First-principles data

[r2SCAN] monoclinic Bi2SSeTe (space group P2_1/m, no. 11) (remark: doubtful: it includes the strain energy of another functional's geometry): energy relative to the R3m order with 100% unlike pairs = 0.184 meV/atom